Calculated properties

Compound	System	Functional	Remark	Result	measured
chalcopyrite CuAlS2	-	CAM-B3LYP	-	calculated widest gap near the Fermi level 6.115 eV; calculated gap between filled and empty levels 6.115 eV	band gap = 3.49 eV (chalcopyrite)
trirutile MgTa2O6	substitutional Sn impurity at the Ta site, 1 in 8	DFT-LDA	doubtful: it includes the strain energy of another functional's geometry	substitution energy 6.9 eV	-